Relaxed structures from a DFT study of these cases:
- an In dangling bond (backed by two P and one O) with Si in place of the In near the interface of Al2O3 on In-terminated InP(001)
- an In dangling bond (backed by two P and one O) near the interface of Al2O3 on In-terminated InP(001)

They can include metastable forms and reference structures, such as a clean host or a free molecule. Learned potentials proposed many of the starting structures, and made any amorphous part.

A periodic cell (Al58HIn55O98P48Si, charge +1, net moment 1 μB), relaxed in r2SCAN:
261
Lattice="11.8136 0 0 0 11.8136 0 0.3338 0.4991 31.6408" pbc="T T T"
In 0.5 0.093 0.08
In 9.033 3.064 0.073
O 7.903 10.885 0.107
Si 2.6 3.197 0.322
In 11.371 6.609 0.256
In 6.076 0.069 0.419
In 2.973 9.1 1.011
In 8.838 9.266 0.956
P 4.295 4.544 1.393
P 10.343 4.683 1.608
P 7.437 1.822 1.656
P 7.261 7.428 1.734
P 1.609 1.752 1.79
P 1.359 7.464 1.867
P 10.631 10.788 1.873
P 4.587 10.652 2.035
In 5.849 3.244 3.095
In 8.952 0.344 3.196
In 11.833 3.244 3.167
In 3.016 5.998 3.169
In 8.85 6.068 3.214
In 3.027 0.336 3.392
In 5.975 8.972 3.372
In 0.044 9.146 3.353
P 10.377 1.804 4.712
P 1.528 4.621 4.701
P 7.344 4.636 4.672
P 4.389 7.543 4.718
P 10.343 7.579 4.685
P 7.506 10.571 4.658
P 4.551 1.79 4.755
P 1.561 10.601 4.783
In 6.011 0.215 6.175
In 11.838 0.279 6.193
In 3.003 3.194 6.232
In 8.861 3.216 6.195
In 5.933 6.129 6.202
In 11.863 6.139 6.169
In 3.003 9.087 6.24
In 8.923 9.091 6.193
P 7.418 7.628 7.65
P 1.521 1.716 7.681
P 7.441 1.704 7.679
P 4.473 4.669 7.692
P 10.372 4.678 7.652
P 1.506 7.612 7.673
P 4.505 10.578 7.66
P 10.388 10.58 7.656
In 8.91 6.164 9.139
In 3.007 0.23 9.151
In 8.921 0.231 9.162
In 5.958 3.188 9.16
In 11.846 3.198 9.151
In 2.994 6.146 9.16
In 5.958 9.098 9.161
In 11.849 9.101 9.152
P 4.473 1.718 10.623
P 10.398 1.705 10.636
P 1.498 4.69 10.622
P 7.442 4.684 10.612
P 4.49 7.6 10.627
P 10.389 7.616 10.632
P 1.506 10.581 10.618
P 7.441 10.567 10.628
In 5.985 0.265 12.096
In 2.982 3.211 12.079
In 8.93 3.219 12.088
In 5.983 6.145 12.135
In 11.854 6.145 12.149
In 2.964 9.062 12.059
In 8.907 9.08 12.112
In 11.857 0.227 12.151
P 4.465 10.544 13.46
P 1.498 1.783 13.578
P 7.459 1.769 13.557
P 10.395 4.647 13.627
P 4.477 4.653 13.569
P 1.514 7.64 13.617
P 7.493 7.585 13.631
P 10.347 10.552 13.608
In 3.034 0.25 14.897
In 2.999 6.117 15.043
In 5.988 9.17 14.959
In 8.914 0.299 15.062
In 5.937 3.177 15.068
In 11.764 9.03 15.118
In 11.838 3.193 15.175
In 8.949 6.077 15.172
P 4.633 1.469 16.445
P 4.61 7.583 16.431
P 1.416 10.74 16.357
P 7.278 10.765 16.458
P 7.422 4.573 16.634
P 1.564 4.696 16.589
P 10.399 1.648 16.655
P 10.492 7.448 16.737
In 2.972 9.118 17.443
In 8.811 9.115 17.538
In 3.035 2.926 17.656
In 6.314 6.428 17.964
In 0.325 0.42 18.169
In 8.829 2.984 18.17
O 1.484 7.951 18.349
In 6.031 0.34 18.456
In 0.482 6.156 18.464
O 7.286 8.105 18.599
O 1.492 2.02 18.784
O 7.757 1.399 19.146
O 4.418 3.307 19.158
H 9.594 4.059 19.29
O 2.652 10.149 19.3
O 8.592 10.24 19.354
O 3.33 5.976 19.67
Al 1.289 8.996 19.736
O 4.293 0.673 19.756
O 5.605 10.24 19.804
O 0.667 4.581 19.912
Al 7.112 9.29 19.918
Al 4.557 4.814 19.999
O 6.034 5.817 19.968
O 11.391 9.332 19.978
O 11.511 11.777 20.093
Al 1.085 2.904 20.242
Al 10.068 10.647 20.316
Al 3.948 10.836 20.318
O 11.698 6.934 20.621
Al 4.343 2.222 20.743
Al 7.925 1.414 20.957
O 11.372 2.456 21.018
O 6.213 2.173 21.13
Al 3.038 6.793 21.147
O 2.23 8.318 21.091
O 2.557 2.917 21.234
O 9.49 0.444 21.332
Al 0.399 5.484 21.396
O 7.115 8.229 21.387
Al 6.154 6.709 21.538
Al 10.928 8.326 21.488
O 4.708 4.011 21.592
O 9.532 9.535 21.599
O 8.491 3.055 21.703
Al 11.338 0.777 21.778
O 3.142 10.636 21.984
Al 10.216 3.25 22.141
Al 6.652 3.674 22.124
O 2.063 5.633 22.142
O 4.491 6.891 22.145
O 7.265 11.956 22.149
O 4.234 1.163 22.343
O 10.876 4.883 22.403
O 1.195 0.897 22.547
Al 3.022 4.06 22.595
O 6.87 5.437 22.56
O 9.824 7.379 22.636
Al 2.119 9.241 22.619
Al 8.432 8.564 22.675
O 0.299 9.05 22.667
Al 5.909 1.07 22.812
Al 8.909 11.525 23.015
Al 2.812 12.123 22.986
O 10.803 11.468 23.211
O 10.922 2.325 23.479
O 6.443 2.682 23.581
Al 10.191 6.01 23.65
O 1.568 3.714 23.778
O 2.832 8.084 23.788
O 4.098 4.723 23.894
O 8.504 9.982 23.856
Al 0.974 2.034 23.95
Al 3.771 6.544 23.982
O 7.574 7.701 24.029
Al 11.723 10.213 23.968
O 8.77 1.117 24.174
O 1.736 10.319 24.236
Al 7.154 6.018 24.258
O 2.747 1.208 24.538
O 8.872 5.189 24.46
O 6.094 0.442 24.593
O 11.657 6.342 24.618
Al 7.267 1.75 24.807
Al 1.131 5.091 24.881
O 5.272 6.847 24.858
Al 10.236 1.658 25.114
Al 2.345 8.96 25.248
Al 8.134 8.956 25.281
O 12.021 1.429 25.419
Al 4.985 4.504 25.4
O 6.719 4.76 25.439
O 2.561 5.949 25.407
O 10.951 9.558 25.409
O 6.324 9.57 25.578
O 9.406 7.59 25.778
Al 8.458 4.139 25.913
Al 11.313 7.749 25.886
Al 3.666 1.358 26.038
O 10.161 3.329 26.036
Al 5.362 8.176 26.037
Al 6.065 11.245 26.054
O 4.582 2.921 26.163
O 7.77 2.506 26.264
O 1.194 8.3 26.394
O 3.682 8.748 26.361
O 9.704 0.484 26.51
O 1.001 4.276 26.475
O 4.554 11.803 26.752
O 8.543 9.74 26.884
Al 10.229 10.525 26.862
Al 0.732 0.967 26.987
O 4.449 5.287 27.021
Al 2.572 5.072 27.166
O 11.049 6.514 27.24
O 6.515 7.465 27.242
O 12.036 11.17 27.232
O 2.378 1.397 27.294
Al 11.389 3.606 27.287
Al 9.283 6.648 27.255
O 6.923 12.084 27.42
O 8.592 5.058 27.458
Al 8.401 1.305 27.602
Al 2.561 8.067 27.739
Al 4.765 3.611 27.923
O 11.567 2.005 28.081
O 1.889 6.416 28.142
Al 5.511 6.314 28.244
Al 7.597 8.881 28.225
O 3.019 3.751 28.396
O 10.774 9.424 28.391
O 4.118 7.528 28.529
Al 5.375 12.116 28.532
Al 12.05 6.157 28.608
O 6.02 9.706 28.601
O 4.868 2.05 28.699
O 6.108 4.614 28.665
O 8.788 7.495 28.662
O 8.553 2.693 28.789
Al 0.387 10.342 28.75
Al 3.067 1.822 28.916
Al 7.839 4.259 28.908
O 11.747 4.43 28.909
O 1.964 9.489 28.863
O 9.215 12.15 29.053
O 3.684 11.874 29.314
Al 10.687 1.199 29.425
Al 5.137 8.547 29.548
Al 9.938 8.457 29.647
O 8.414 9.573 29.735
O 6.095 7.092 29.904
O 11.415 7.123 29.864
O 11.789 11.669 29.899
Al 2.995 10.46 29.973
Al 8.039 11.241 29.991
O 6.434 12.026 30.024
Al 0.7 3.394 30.148
O 1.806 2.015 30.163
O 8.094 4.84 30.61
O 10.999 2.456 30.741
O 4.146 9.334 30.722
O 1.633 4.441 31.294
O 10.333 8.617 31.391
O 2.115 10.818 31.447
In 6.699 6.152 31.601

A periodic cell (Al58HIn55O98P48Si, charge +2), relaxed in r2SCAN:
261
Lattice="11.8136 0 0 0 11.8136 0 0.3338 0.4991 31.6408" pbc="T T T"
In 8.97 3.031 0.087
O 7.846 10.815 0.141
Si 2.161 3.006 0.2
In 11.326 6.486 0.249
In 0.192 11.517 0.365
In 6.016 11.8 0.448
In 8.591 9.046 0.869
In 2.949 8.996 0.977
P 4.103 4.214 1.139
P 7.393 1.741 1.644
P 10.245 4.625 1.638
P 7.059 7.252 1.738
P 1.386 1.568 1.759
P 1.325 7.363 1.818
P 10.378 10.477 1.991
P 4.519 10.566 2.042
In 5.724 3.101 3.029
In 2.907 5.775 3.037
In 8.819 0.238 3.23
In 11.696 3.14 3.183
In 8.716 5.96 3.218
In 2.922 0.224 3.372
In 5.857 8.856 3.397
In 11.802 8.938 3.403
P 7.207 4.507 4.635
P 4.262 7.354 4.638
P 4.445 1.683 4.724
P 10.278 1.679 4.715
P 1.444 4.493 4.667
P 10.236 7.43 4.701
P 7.398 10.448 4.669
P 1.469 10.483 4.761
In 5.908 0.11 6.172
In 11.764 0.169 6.197
In 2.926 3.097 6.227
In 8.752 3.111 6.179
In 5.837 6.022 6.179
In 11.783 6.009 6.17
In 2.921 8.943 6.198
In 8.848 8.989 6.201
P 10.284 4.557 7.634
P 7.331 7.52 7.625
P 4.413 10.45 7.626
P 1.45 1.616 7.666
P 7.348 1.6 7.664
P 4.394 4.573 7.684
P 1.425 7.502 7.653
P 10.313 10.48 7.653
In 11.781 3.104 9.146
In 8.845 6.075 9.123
In 5.894 9.008 9.148
In 11.792 9.011 9.146
In 2.946 11.945 9.135
In 8.854 0.149 9.156
In 5.892 3.105 9.157
In 2.93 6.063 9.156
P 4.412 1.629 10.605
P 10.336 1.62 10.627
P 1.435 4.608 10.607
P 7.384 4.603 10.6
P 4.431 7.52 10.617
P 10.329 7.53 10.614
P 1.45 10.496 10.607
P 7.378 10.483 10.612
In 5.943 0.201 12.088
In 2.939 3.144 12.064
In 8.889 3.157 12.082
In 5.943 6.082 12.128
In 11.811 6.081 12.141
In 2.927 9.001 12.056
In 8.865 9.014 12.098
In 11.818 11.974 12.144
P 7.42 1.71 13.547
P 4.428 10.488 13.456
P 1.461 1.722 13.565
P 4.438 4.59 13.555
P 10.358 4.587 13.619
P 7.457 7.527 13.62
P 1.476 7.58 13.605
P 10.308 10.49 13.594
In 3.013 12.026 14.894
In 2.981 6.075 15.031
In 5.974 9.133 14.951
In 8.896 0.256 15.05
In 5.915 3.135 15.062
In 11.745 8.991 15.109
In 11.823 3.151 15.167
In 8.925 6.033 15.164
P 4.613 1.434 16.448
P 4.598 7.546 16.416
P 1.394 10.707 16.351
P 7.262 10.737 16.453
P 10.387 1.607 16.645
P 7.398 4.542 16.631
P 1.549 4.663 16.581
P 10.47 7.415 16.729
In 2.977 9.102 17.423
In 8.815 9.107 17.532
In 3.048 2.922 17.665
In 6.321 6.428 17.954
In 0.345 0.422 18.163
In 8.831 2.968 18.151
O 1.494 7.938 18.342
In 0.467 6.157 18.435
In 6.041 0.341 18.458
O 7.283 8.11 18.598
O 1.499 2.025 18.796
O 7.759 1.401 19.162
O 4.44 3.315 19.159
H 9.62 4.031 19.266
O 2.672 10.152 19.277
O 8.613 10.246 19.347
O 3.379 5.999 19.656
Al 1.305 8.998 19.718
O 4.312 0.694 19.775
O 5.623 10.26 19.804
O 0.686 4.607 19.907
Al 7.127 9.305 19.908
Al 4.594 4.827 19.99
O 6.077 5.822 19.969
O 11.415 9.362 19.966
O 11.534 11.803 20.097
Al 1.108 2.931 20.245
Al 10.086 10.674 20.306
Al 3.958 10.852 20.305
O 11.731 6.975 20.624
Al 4.363 2.241 20.755
Al 7.945 1.445 20.97
O 11.406 2.485 21.051
Al 3.076 6.822 21.124
O 2.259 8.344 21.079
O 6.236 2.203 21.154
O 2.583 2.952 21.233
O 9.514 0.478 21.341
Al 0.437 5.522 21.385
O 7.153 8.26 21.389
Al 6.193 6.738 21.523
Al 10.962 8.368 21.486
O 4.739 4.044 21.592
O 9.573 9.577 21.603
O 8.522 3.088 21.719
Al 11.378 0.797 21.764
O 3.161 10.679 21.97
Al 6.688 3.714 22.127
O 2.101 5.671 22.13
O 4.529 6.934 22.128
Al 10.249 3.289 22.162
O 7.297 12.014 22.201
O 4.251 1.206 22.38
O 10.921 4.923 22.404
O 1.224 0.944 22.58
Al 3.063 4.102 22.584
O 6.915 5.481 22.563
O 9.862 7.426 22.639
Al 2.153 9.281 22.593
Al 8.471 8.614 22.675
O 0.334 9.105 22.67
Al 5.929 1.128 22.838
Al 8.947 11.587 23.034
Al 2.834 12.143 23.024
O 10.842 11.538 23.226
O 10.954 2.408 23.534
O 6.479 2.743 23.6
Al 10.253 6.061 23.642
O 1.622 3.764 23.788
O 2.879 8.144 23.771
O 4.139 4.785 23.878
Al 3.828 6.608 23.949
O 8.563 10.036 23.861
Al 1 2.097 23.964
O 7.621 7.765 24.043
Al 11.774 10.281 23.962
O 8.812 1.156 24.23
Al 7.223 6.076 24.246
O 1.794 10.393 24.216
O 8.94 5.248 24.47
O 6.107 0.52 24.642
O 2.784 1.234 24.588
O 11.72 6.41 24.606
Al 7.302 1.814 24.829
O 5.322 6.908 24.837
Al 1.192 5.158 24.867
Al 10.285 1.727 25.146
Al 2.412 9.033 25.224
Al 8.197 9.025 25.286
Al 5.051 4.578 25.361
O 6.783 4.828 25.435
O 2.619 6.021 25.394
O 11.025 9.652 25.43
O 12.078 1.539 25.477
O 6.389 9.65 25.59
O 9.474 7.673 25.76
Al 8.512 4.203 25.915
Al 11.381 7.83 25.862
Al 5.429 8.242 26.006
Al 3.736 1.429 26.056
O 4.658 2.993 26.146
O 10.209 3.384 26.078
Al 6.113 11.311 26.095
O 7.814 2.575 26.286
O 3.753 8.834 26.333
O 1.264 8.39 26.385
O 1.066 4.361 26.478
O 9.786 0.576 26.58
O 4.609 11.882 26.827
O 8.616 9.813 26.897
Al 10.297 10.599 26.886
Al 0.832 1.062 27.022
O 4.535 5.38 26.984
Al 2.654 5.175 27.129
O 11.119 6.616 27.218
Al 9.352 6.718 27.226
O 6.59 7.545 27.221
Al 11.459 3.687 27.279
O 12.098 11.28 27.276
O 2.468 1.506 27.362
O 8.665 5.129 27.451
O 6.984 12.155 27.451
Al 8.453 1.375 27.623
Al 2.636 8.168 27.72
Al 4.872 3.717 27.868
O 1.968 6.505 28.125
O 11.747 2.127 28.203
Al 5.58 6.404 28.215
Al 7.67 8.935 28.225
O 3.128 3.86 28.353
O 10.845 9.519 28.438
O 4.185 7.619 28.502
O 6.191 4.707 28.637
Al 0.312 6.264 28.574
O 8.862 7.553 28.643
O 6.111 9.769 28.627
Al 5.431 12.232 28.553
O 4.989 2.179 28.703
O 8.651 2.758 28.796
O 2.061 9.611 28.849
Al 0.47 10.422 28.768
Al 3.208 2.017 28.935
Al 7.914 4.321 28.889
O 11.74 4.553 28.88
O 9.257 12.2 29.113
Al 10.73 1.251 29.435
O 3.711 12.065 29.419
Al 5.191 8.621 29.546
Al 10.01 8.486 29.649
O 11.523 7.221 29.849
O 8.484 9.61 29.757
O 6.13 7.146 29.897
O 11.902 11.779 29.934
Al 3.043 10.593 30.004
Al 8.055 11.272 30.005
O 6.465 12.091 30.038
Al 0.567 3.489 30.127
O 2.231 2.546 30.428
O 8.091 4.84 30.614
O 11 2.49 30.741
O 4.204 9.443 30.705
O 1.303 4.54 31.414
O 10.275 8.507 31.423
In 6.562 6.024 31.538
O 2.097 10.796 31.477

A periodic cell (Al58HIn55O98P48Si, charge +1, net moment 1 μB), relaxed in r2SCAN:
261
Lattice="11.8136 0 0 0 11.8136 0 0.3338 0.4991 31.6408" pbc="T T T"
O 7.921 10.87 0.099
In 8.995 3.084 0.153
In 11.369 6.58 0.256
In 0.217 11.588 0.326
In 6.099 0.058 0.446
In 8.731 9.169 0.94
In 2.971 9.064 1.009
P 4.363 4.407 1.337
P 10.322 4.695 1.643
P 1.446 1.606 1.7
P 7.45 1.787 1.711
P 7.202 7.376 1.751
P 1.392 7.39 1.86
P 4.587 10.623 2.027
P 10.481 10.577 2.05
In 11.833 3.211 3.139
In 5.859 3.271 3.097
In 3.123 5.888 3.076
In 8.816 6.053 3.24
In 2.998 0.324 3.326
In 8.908 0.323 3.281
In 5.96 8.941 3.392
In 0.088 9.002 3.426
P 1.559 4.587 4.647
P 4.532 1.762 4.715
P 10.394 1.783 4.723
P 7.358 4.601 4.716
P 4.374 7.491 4.708
P 10.331 7.508 4.738
P 7.473 10.534 4.704
P 1.572 10.57 4.766
In 5.967 0.2 6.176
In 11.849 0.24 6.189
In 3 3.159 6.208
In 8.877 3.186 6.218
In 0.075 6.064 6.165
In 5.927 6.103 6.206
In 3.008 9.049 6.23
In 8.921 9.06 6.216
P 1.527 1.686 7.677
P 7.429 1.673 7.676
P 4.463 4.634 7.687
P 10.392 4.637 7.672
P 1.507 7.576 7.664
P 7.414 7.595 7.664
P 4.494 10.542 7.668
P 10.392 10.555 7.662
In 8.92 6.135 9.139
In 11.855 9.068 9.146
In 3.005 0.203 9.152
In 8.916 0.206 9.159
In 5.956 3.165 9.155
In 11.86 3.157 9.163
In 2.997 6.118 9.155
In 5.958 9.072 9.166
P 4.475 1.695 10.623
P 10.396 1.675 10.64
P 1.504 4.666 10.627
P 7.444 4.659 10.611
P 4.489 7.574 10.629
P 10.393 7.592 10.635
P 7.442 10.544 10.633
P 1.504 10.554 10.62
In 5.988 0.248 12.095
In 2.99 3.191 12.079
In 8.934 3.198 12.085
In 5.989 6.125 12.132
In 11.86 6.124 12.148
In 2.969 9.042 12.058
In 8.912 9.06 12.111
In 11.859 0.202 12.151
P 4.468 10.527 13.461
P 1.502 1.763 13.575
P 7.462 1.753 13.559
P 4.483 4.637 13.57
P 10.397 4.629 13.626
P 1.516 7.624 13.618
P 7.496 7.568 13.632
P 10.348 10.533 13.612
In 3.039 0.235 14.896
In 3.008 6.106 15.039
In 5.995 9.159 14.958
In 8.919 0.286 15.06
In 5.945 3.165 15.067
In 11.771 9.018 15.118
In 11.845 3.178 15.168
In 8.954 6.063 15.167
P 4.634 1.463 16.446
P 4.613 7.575 16.431
P 1.419 10.732 16.36
P 7.282 10.76 16.46
P 7.427 4.565 16.636
P 1.566 4.691 16.583
P 10.408 1.635 16.654
P 10.491 7.44 16.738
In 2.978 9.113 17.443
In 8.821 9.117 17.539
In 3.041 2.927 17.651
In 6.327 6.431 17.957
In 0.338 0.421 18.174
In 8.842 2.98 18.161
In 0.475 6.161 18.447
O 1.489 7.95 18.354
In 6.036 0.347 18.452
O 7.291 8.112 18.599
O 1.497 2.028 18.786
O 7.763 1.402 19.148
O 4.421 3.317 19.155
H 9.609 4.046 19.288
O 2.656 10.153 19.298
O 8.601 10.246 19.357
O 3.344 5.992 19.666
Al 1.291 9 19.735
O 4.297 0.684 19.759
O 5.608 10.249 19.804
O 0.67 4.601 19.909
Al 7.116 9.301 19.912
Al 4.567 4.826 19.991
O 6.045 5.827 19.966
O 11.395 9.349 19.98
O 11.521 11.793 20.104
Al 1.09 2.922 20.238
Al 10.075 10.665 20.317
Al 3.949 10.846 20.314
O 11.706 6.958 20.631
Al 4.346 2.235 20.739
Al 7.931 1.428 20.956
O 11.381 2.475 21.022
O 6.217 2.185 21.128
Al 3.048 6.811 21.139
O 2.235 8.334 21.096
O 2.561 2.936 21.231
O 9.498 0.462 21.34
Al 0.409 5.504 21.392
O 7.127 8.245 21.384
Al 6.165 6.726 21.531
Al 10.936 8.349 21.494
O 4.717 4.027 21.586
O 9.545 9.564 21.613
O 8.498 3.07 21.704
Al 11.346 0.798 21.784
O 3.146 10.656 21.983
Al 10.224 3.269 22.141
Al 6.657 3.689 22.117
O 2.074 5.654 22.138
O 4.502 6.917 22.139
O 7.269 11.972 22.152
O 4.234 1.186 22.347
O 10.889 4.9 22.403
O 1.2 0.916 22.561
Al 3.031 4.08 22.587
O 6.883 5.454 22.553
O 9.83 7.401 22.637
Al 2.126 9.263 22.618
Al 8.438 8.586 22.676
O 0.306 9.077 22.678
Al 5.911 1.09 22.805
Al 8.914 11.54 23.015
Al 2.816 12.14 22.993
O 10.809 11.5 23.232
O 10.931 2.339 23.481
O 6.447 2.7 23.574
Al 10.21 6.034 23.647
O 1.579 3.737 23.778
O 2.844 8.111 23.789
O 4.104 4.755 23.879
O 8.51 10.002 23.861
Al 0.986 2.059 23.961
Al 3.784 6.574 23.964
O 7.571 7.724 24.026
Al 11.737 10.244 23.977
O 8.766 1.128 24.182
Al 7.187 6.034 24.243
O 1.752 10.35 24.239
O 2.749 1.231 24.547
O 8.894 5.208 24.456
O 6.079 0.463 24.594
O 11.679 6.374 24.609
Al 7.26 1.767 24.804
Al 1.149 5.119 24.876
O 5.273 6.856 24.864
Al 10.242 1.667 25.102
Al 2.367 8.991 25.251
Al 8.139 8.979 25.284
Al 4.998 4.569 25.386
O 6.738 4.787 25.427
O 2.58 5.97 25.409
O 10.972 9.602 25.429
O 12.032 1.488 25.453
O 6.328 9.589 25.58
O 9.415 7.62 25.755
Al 8.459 4.154 25.905
Al 11.331 7.792 25.874
Al 3.686 1.399 26.033
O 10.155 3.33 26.017
Al 5.373 8.187 26.042
O 4.604 2.965 26.137
Al 6.053 11.261 26.053
O 7.76 2.525 26.26
O 1.214 8.338 26.395
O 3.7 8.776 26.365
O 9.727 0.519 26.52
O 1.01 4.304 26.471
O 4.548 11.832 26.764
O 8.553 9.76 26.892
Al 10.233 10.552 26.888
Al 0.751 1.015 27.014
O 4.483 5.334 27.018
Al 11.376 3.639 27.244
Al 2.599 5.111 27.155
O 11.068 6.581 27.218
Al 9.3 6.672 27.232
O 6.536 7.489 27.245
O 2.397 1.448 27.307
O 12.033 11.231 27.28
O 8.631 5.071 27.445
O 6.919 12.098 27.41
Al 8.394 1.312 27.582
Al 2.576 8.103 27.749
Al 4.823 3.653 27.886
O 1.898 6.44 28.142
O 11.647 2.077 28.18
Al 7.609 8.883 28.23
Al 5.54 6.342 28.262
O 3.074 3.786 28.359
O 10.782 9.465 28.418
O 4.132 7.557 28.534
Al 5.386 12.145 28.538
O 6.161 4.637 28.641
Al 12.049 6.199 28.588
O 8.812 7.507 28.647
O 6.039 9.726 28.611
O 4.918 2.091 28.671
O 8.607 2.687 28.755
O 11.614 4.495 28.832
Al 0.394 10.379 28.783
Al 3.128 1.907 28.886
Al 7.891 4.26 28.905
O 1.98 9.543 28.867
O 9.196 12.11 29.022
O 3.67 11.96 29.348
Al 10.621 1.201 29.428
Al 5.149 8.57 29.564
Al 9.955 8.459 29.655
O 8.413 9.555 29.755
O 6.103 7.106 29.922
O 11.428 7.152 29.858
O 11.796 11.727 29.939
Al 0.454 3.375 30.029
Al 2.994 10.522 29.995
Al 8.021 11.223 29.99
O 6.434 12.042 30.033
O 1.958 2.28 30.247
O 8.102 4.82 30.612
O 10.883 2.439 30.726
O 4.157 9.392 30.713
O 1.298 4.406 31.24
O 10.357 8.635 31.397
Si 2.526 3.35 31.548
O 2.08 10.798 31.469
In 6.624 6.076 31.623
